According to LDA on r2SCAN+rVV10 geometries, a free-standing wurtzite (P6_3mc) GaN(10-10) slab with 6 cation layers (2x1 cell, bare film, Sc-doped at 1 Ga sites, cell area 33 Å², dopants in the 2nd cation layer) (remark: the same calculation in r2SCAN+rVV10 missed its lab check) has a Sc dopant segregation energy from the center of the film (negative favors segregation) of -0.043 eV per Sc.
At the r2SCAN+rVV10 level, the reaction Si-C + CH3OH → Si-OCH3 + H-C of one molecule with one Si-C bond in hydrogen-free a-SiOC containing 9 at.% carbon (Si42C10O64 cell) (at one 1.97 Å bond picked for a low product, with the attacked Si bonded to 3 O and 1 C, and the leaving C to 4 Si at angles of 100°, 110° and 111° to the bond, with the molecule beside it, before it reacts) (remark: the glass is a bond-switching model; other bonds change too) shows a Bader charge on the attacked Si atom of 3.12 e, an atoms-in-molecules (AIM) net charge of the leaving carbon of -2.71 e, a net Bader charge on the reacting molecule's O of -1.20 e and a partial charge (Bader) on the transferred H of 0.63 e.
At the HSE06//r2SCAN+rVV10 level, the removal of one surface atom as NH3(g) on GaN(0001), with OH on three in four of the top Ga atoms and H2O on the rest, after adsorbing 3.8 HF per nm² (1.05 nm² cell) (remark: not checked against measurements; a rebuilt layer, which a real surface needn't reach; an upper bound; the polar slab has an unscreened field; the starting surface has a lower form) shows an E_rem, lowest value among the sites found, any ligands sourced from the surface of 1.38 eV.
According to RPBE ΔSCF on r2SCAN+rVV10 geometries, a surface Ta atom (bonded to 10 Ta, and to 2 C and O of the adsorbate; level with the adsorbate-free surface's top heavy atom) beside reacted W(CO)6 (split into C5O5W (on Ta) and CO (on Ta)) on clean Ta(110) surface (at a coverage of 0.81/nm²) (remark: its lab check passed, but had no case like this; other products may be lower) has an EB(Ta 4f7/2) (EF = 0, calibrated to one experimental line) of 22.11 eV and a ΔBE(Ta 4f7/2) vs. the substrate peak of 0.55 eV.
According to PBEsol on r2SCAN geometries, vacancy-mediated migration of Hf in cubic cobalt disilicide in No. 225 (from substitutional Hf on the Co sublattice plus an Co vacancy, the most stable pair having Hf on an Si site) (remark: not checked against measurements; a structure wasn't relaxed in its final electronic state; an upper bound; activation energies built on it missed their lab check) has an activation energy for migration in three dimensions of 2.89 eV and a highest saddle-point energy for solute jumps, relative to the most stable solute–vacancy pair of 2.03 eV.
At the r2SCAN meta-GGA level, an O atom (bonded to 2 Ga and 1 Zn; 3.68 Å from the defect) at interstitial H (charge +1; as a hydroxyl; nearest metals Ga at 2.3 Å, Zn at 2.3 Å, Ga at 2.4 Å, Ga at 2.5 Å and In at 2.8 Å) in amorphous indium gallium zinc oxide with an atomic ratio of In:Ga:Zn = 1:4:1 (remark: such values missed their lab check; a learned potential made the glass) shows a ¹⁷O quadrupole coupling constant (C_Q) of 5.75 MHz and an EFG tensor asymmetry of 0.50.
According to r2SCAN ΔSCF on r2SCAN+rVV10 geometries, a C atom (in C9H17N2Zr; bonded to 3 H and N; one of 4 alike) of the adsorbed product of the step ZrCp(NMe2)3 → Zr(C5H5)(NMe2)2* + NMe2* on bare, unpassivated (100) TiN (at a coverage of 0.86/nm²) (remark: not checked against measurements; the program warned about the relaxation's electronic state; the product may have lower forms; the hole is probably overscreened in this small cell) has a C 1s BE shift (adsorbate-free surface WF added, ref. C bonded to 3 H and N in ZrCp(NMe2)3 gas) of -1.63 eV and a final-state (screening) part of the C 1s shift (relative to C bonded to 3 H and N in gaseous ZrCp(NMe2)3, after adding the adsorbate-free surface's work function) of -1.98 eV.
According to r2SCAN+rVV10, planar-constrained hexagonal h-AlN with 8.33% of the cations replaced by Li and 8.33% by V (σ = 0, single SQS configuration, Al40Li4V4N48) (remark: not checked against measurements) has an a-axis length of 3.297 Å and a unit-cell edge c of 4.164 Å.
At the r2SCAN+rVV10 level, the etch step CH3Cl(g) → CH3 (on 1 O) + Cl (on 3 Y) (CH3Cl breaking its C-Cl bond) on bare bixbyite Y2O3(111) slab (computational cell spanning 1.94 nm² in the surface plane) shows a vibrational zero-point correction to ΔE‡ with respect to the pre-reaction adsorption complex of -0.08 eV, a zero-point energy difference, transition state minus isolated reactants of -0.05 eV, a zero-point vibrational energy (ZPVE) correction to the pre-reaction adsorption energy of 0.03 eV and a ZPE correction to the reaction energy (separated reactants → product) of 0.04 eV.
According to binary-encounter-Bethe (BEB) theory on G0W0 levels//ωB97X-D3(BJ), gaseous SiFBr3 (name: tribromofluorosilane) (remark: not checked against measurements) has a total ionisation cross section σ_ion for 12 eV electrons of 0.264 Å², a total ionisation cross section σ_ion for 15 eV electrons of 2.49 Å², a total ionisation cross section σ_ion for 20 eV electrons of 6.24 Å², a total ionisation cross section σ_ion for 30 eV electrons of 11.2 Å², a total ionisation cross section σ_ion for 50 eV electrons of 14.9 Å² and a total ionisation cross section σ_ion for 70 eV electrons of 15.4 Å².
At the binary-encounter-Bethe (BEB) theory on G0W0 levels//ωB97X-D3(BJ) level, gaseous YH(NMe2)2 (name: bis(dimethylamido)hydridoyttrium) (remark: not checked against measurements) shows a total ionisation cross section σ_ion for 10 eV electrons of 1.03 Å², a total ionisation cross section σ_ion for 12 eV electrons of 2.55 Å², a total ionisation cross section σ_ion for 15 eV electrons of 5.13 Å², a total ionisation cross section σ_ion for 20 eV electrons of 10.3 Å², a total ionisation cross section σ_ion for 30 eV electrons of 17.2 Å² and a total ionisation cross section σ_ion for 50 eV electrons of 22.5 Å².
According to rev-vdW-DF2 on r2SCAN+rVV10 geometries, one NO molecule in amorphous SiO2 of low density (at one cell's bottleneck, centred 2.93 Å from the nearest atom of the undisturbed glass, closest contact N to O 2.95 Å) (remark: not checked against measurements; the glass is a bond-switching model; the search can miss sites where the gas takes an electron or reacts; what the saddle joins is unconfirmed; the top is approximate, as no saddle converged) has an energy barrier for permeation from the gas phase to the highest saddle point on the most favourable path through the glass of -0.14 eV and a migration energy Em (deepest site to the peak of the lowest-barrier path across the glass) of 0.13 eV.
According to r2SCAN meta-GGA, the W_In–O_i pair in bixbyite diindium trioxide (charge +3, C1 symmetry, local vibrational mode: the only one found about its light atoms, mainly a stretch of O-O) (remark: its lab check passed, but had no case like this) has an isotopic shift in harmonic frequency when the defect's ¹⁶O is replaced by ¹⁸O of -24.5 1/cm and a Δω_harm (¹⁶O → ¹⁸O, one O at 1.46 Å from the defect O) of -25.3 1/cm.
At the DD-r2SCAN level, the F_O–Ge_Zr pair in monoclinic zirconium(IV) oxide in No. 14 (charge-state-specific ground-state geometry) (remark: not checked against measurements) shows a lowest of the three principal elastic dipole components, charge -1, Fermi level pinned to the VBM (positive = lattice dilation) of 5.6 eV, an intermediate principal component of the defect elastic dipole in charge state -1, Fermi energy at the valence-band maximum, positive for a defect that expands the host of 10.8 eV and a highest principal component of the elastic dipole tensor, P_max (charge state -1, Fermi level at the valence band maximum, positive for expansion of the host) of 13.3 eV.
At the ωB97M-V without VV10//ωB97X-D3(BJ) level, gaseous CrO2(OH)(OiPr) (name: hydroxo(isopropoxo)dioxochromium) shows a molecular dipole moment of 2.78 D.
At the GGA-PBEsol level, the band of the antisymmetric N-H stretch of hydrogen-bonded NH2 bonded to Al and Hf (one mode per cell) at the reacting site after the step N-H* + N-Hf(NH2)3* → (N)2Hf(NH2)2* + NH3 (earlier: HfCl4 binds at N-H and loses Cl as HCl, then NH3 replaces the grafted group's Cl with NH2, releasing HCl (three times)) on NH2/H-terminated AlN(10-10) (one NH2 on each surface Al, one H on each surface N) (cell covering 0.9 square nanometres) (remark: not checked against measurements; the product may have lower forms) shows an infrared intensity per cell for polarization perpendicular to the surface of 0.2 km/mol.
At the r2SCAN meta-GGA level, Co hopping between interstitial positions in gallium monophosphide (path: the lowest for long-range travel, charge +1) (remark: a rival form or path lies close; not checked against measurements) shows a lowest eigenvalue of the saddle-point elastic dipole tensor relative to the orientation-averaged ground state (positive for lattice expansion) of 1.9 eV, a ΔP2 (ΔP1 ≤ ΔP2 ≤ ΔP3), principal values of the saddle-point elastic dipole minus the orientation-averaged ground-state dipole, positive = expansive of 2.8 eV and a largest principal value of the saddle-point elastic dipole tensor relative to the orientationally averaged ground-state dipole tensor (positive for lattice expansion) of 3.5 eV.
At the DFT-LDA level, S-doped monoclinic HfO2 (P21/c) with S on 6.25% of anion sites (no external stress, supercell composition Hf32O60S4) (remark: not checked against measurements) shows a shortest axis of the pseudocubic unit cell of 5.099 Å, an intermediate-length cell edge in the pseudocubic setting of 5.151 Å and a longest pseudocubic axis of 5.232 Å.
According to r2SCAN meta-GGA, a Ga atom (bonded to 4 O; 3.06 Å from the defect) at interstitial H (charge -1; as a hydroxyl; nearest metals Zn at 2.3 Å, Zn at 2.4 Å, Zn at 2.5 Å, Zn at 2.6 Å and In at 2.8 Å) in amorphous indium gallium zinc oxide with an atomic ratio of In:Ga:Zn = 2:1:3 (remark: such values missed their lab check; a learned potential made the glass; metals trap two of the electrons, and in HSE06 such forms are almost never as stable as charge +1; includes a lasting rearrangement of the glass) has a C_Q (e²qQ/h) of ⁷¹Ga of 13.7 MHz and an EFG tensor asymmetry of 0.70.
At the HSE06 hybrid DFT level, the F_O–Y_Ti pair in anatase titanium(IV) oxide (charge +1, spin 1/2, about C2v symmetry, nucleus: F with 2 Ti at 2.16 to 2.18 Å and 1 Y at 2.22 Å, part of the defect, 4.55 Å from the atom with the most spin) (remark: a lower, rearranged state exists; in a test radical the isotropic part was over 25% off the all-electron value) shows a ¹⁹F isotropic hfc constant of -3.70 MHz and a ¹⁹F dipolar hyperfine coupling T (A∥ = A_iso + 2T) of -0.10 MHz.
According to r2SCAN+rVV10, the band of the bend of CH bonded to two C and Pt (mixed with the C-C stretch of CH bonded to two C and Pt; antisymmetric deformation of CH3 bonded to Pt; the highest in wavenumber of 5 such; one mode per cell) at the reacting site after the step Pt(MeCp)Me3 → C9H15Pt* + H* (Pt(MeCp)Me3 dissociates at a C-H bond of the ring's methyl) on Ru(0001) covered by a quarter monolayer of hcp-hollow O in a (2×2) structure (cell covering 1.0 square nanometres) (remark: the product may have lower forms) has a contribution of the assigned motion to the band of 46 %.
At the PBEsol on r2SCAN geometries level, the Na_Mo defect in hexagonal molybdenum monophosphide in No. 187 (remark: not checked against measurements) shows a heat of solution of sodium (references: bulk Na and bulk Mo) of 2.83 eV.
According to r2SCAN+rVV10, a surface Si atom (bonded to 3 N, and to O of the adsorbate; 0.3 Å below the adsorbate-free surface's top heavy atom) beside intact adsorbed Ti(OiPr)4 on bare (0001) face of beta-Si3N4 (at a coverage of 0.67/nm²) (remark: the surface is metastable, as it has a lower form) has a shortest Si–N bond length of 1.70 Å, a distance from Si to its farthest bonded N neighbor of 1.77 Å and a substrate–adsorbate bond distance d(Si–O) of 1.68 Å.
At the G0W0@ωB97X-D3(BJ)//ωB97X-D3(BJ) level, gaseous AlMe2(acac) (name: (acetylacetonato)dimethylaluminium) shows a binding energy of the occupied level numbered 1 from the HOMO, degenerate sets counted once of 9.0 eV.
At the DD-PBE0 on HSE06 geometries level, Ca on Al's site next to Si on Al's site in alpha-Al2O3 in R-3c (charge +1, spin 1/2, about C1 symmetry, nucleus: Al with 6 O at 1.80 to 2.18 Å, 2.18 Å from the atom with the most spin) (remark: the isotropic part lacks core polarization) shows a ²⁷Al Fermi contact coupling A_iso of -26.2 MHz and a ²⁷Al anisotropic hyperfine constant b (A∥ = a + 2b) of 0.55 MHz.
According to DD-r2SCAN, a Cu atom occupying a B lattice site in zinc-blende BN (total magnetic moment 3 μB for q = +1 and 2 μB for q = 0) (remark: such values missed their lab check) has an Eem for electron capture at q = +1 (vertical, if radiative) of 5.25 eV, an E_abs for electron photoemission to the conduction band from q = 0 (vertical) of 6.04 eV, a vertical photoluminescence energy for hole capture at charge 0 of 0.64 eV and a Franck-Condon photoionization energy for hole release from charge +1 of 1.43 eV.
At the TASK on r2SCAN geometries level, Ga-doped diamond (Fd-3m) with [Ga] = 5.5×10²¹ cm⁻³ (3.12 at.% on C sites) (periodic dopants in the neutral charge state, lattice vectors of the r2SCAN-relaxed undoped host, spin-orbit effects omitted) (remark: not checked against measurements; its carriers are neither clearly free nor bound; the valence band edge is ill-defined) shows a mean energy of the Ga p level in the valence band above the valence band edge of -0.71 eV, a bottom of the Ga p level in the valence band (above the valence band edge) of -0.97 eV, a maximum energy of the Ga p level in the valence band, relative to the valence band maximum of -0.53 eV, a filling of the Ga p level in the valence band of 100 % and a share on Ga of the Ga p level in the valence band of 27 %.
At the HSE06+D3(BJ) level, W-on-Hf substitution near the interface between an amorphous HfO2 overlayer and a WSe2 monolayer (2.7 Å into the amorphous HfO2 from interface 1, at a site bonded to 7 O, Fermi level at the VBM of monolayer WSe2, against bcc W and hcp Hf) (remark: one site in one model; a hybrid's energy for a metal is a doubtful reference; not checked against measurements) shows a formation energy (q = +2) of 4.81 eV, a formation energy (q = +1) of 5.38 eV and a formation energy (q = 0) of 6.77 eV.
At the LC-ωPBE-D3(BJ)/SMD//B3LYP-D4 level, the wet-etch scission of the Si-O bond in the silicon oxynitride cluster Si(NH2)(OH)2-OSiH3 by 2 × HF (associative route in 1 M pre-associated etchant with 3 extra explicit solvent waters) (remark: this method missed its lab check) shows a Gibbs free energy of association of the separated reactants into the reactant complex at 25 °C of -6.0 kJ/mol, a Gibbs energy change at 25 °C on going from the separated reactants to transition state 1 (Si-F formation accompanied by 2 H transfers) of 10.9 kJ/mol, a G_rel of the 1st intermediate (adduct, T = 25 °C, referenced to separated reactants) of -38.5 kJ/mol, a TS2 free energy at 25 °C referenced to infinitely separated reactants (Si-F bond forming, 3 H transfers) of 4.1 kJ/mol, a G(INT2, adduct) − G(separated reactants) at 25 °C of -40.0 kJ/mol and a Gibbs free energy of TS3 (3 H transfers) relative to the separated reactants at 25 °C of -16.9 kJ/mol.
According to rev-vdW-DF2, the Br-loss step SiBr3Cl* → SiBr2Cl* + Br* on the ScSi(010) slab (Sc/Si-terminated, bulk cell edges c < a < b) (remark: it probably has a faster way to split; the saddle is mainly another motion than the bond's breaking) has a stretched Si-Br bond length in the TS geometry (bond breaking) of 2.68 Å, a rigid-slab imaginary frequency at the first-order saddle point, given as a positive number of 12 1/cm, a net QTAIM charge on the adsorbate in the transition state of -1.60 e and a zero-point energy correction to the forward activation energy of 0.00 eV.
According to r2SCAN meta-GGA, a near-interface Ga vacancy, Al2SiO5 on (0001) GaN (6.1 Å into GaN from interface 1, Ga-face (0001) GaN against Al2SiO5, site bonded to 4 N, EF at the GaN VBM, μ_Ga from α-Ga) (remark: one site in one model; the defect moves or rebonds away from this site; not converged with the cell's size; an unsure charge correction; not checked against measurements) has a formation energy (q = +4) of 6.56 eV.
At the HISS + transition-state theory with r2SCAN prefactors level, H_i defect in amorphous In-Ga oxide, cation ratio In:Ga = 1:2 (independent structural model 2 with 180 atoms) (remark: a learned potential made the glass; the activation energy is too high, to judge by measurements) shows an activation energy Ea for diffusion of the defect with charge +1 between 100 and 400 °C of 1.17 eV and a log₁₀(D₀ / cm² s⁻¹) for charge state +1, 100–400 °C of -1.3.